First-principles data

According to HSEsol, tetragonal CoNiCu3Al5(110) surface in P4mm (film 6.2 angstroms in thickness) has a net magnetization of 0.12 μB per atom. At the HSE06 level, a (100)-oriented surface of tetragonal EuC2 (europium dicarbide) in I4/mmm (film 3.8 angstroms in thickness) shows a net magnetization of 2.33 μB per atom. According to PBEsol, a (010) film of Ni5Si (about 11 Å thick, with Pt for the outermost Ni) has a net magnetization of 0.11 μB per atom. According to HSE06, tetragonal Co2Pt(110) surface in I4/mmm (film 3.7 angstroms in thickness) has a net magnetization of 1.59 μB per atom.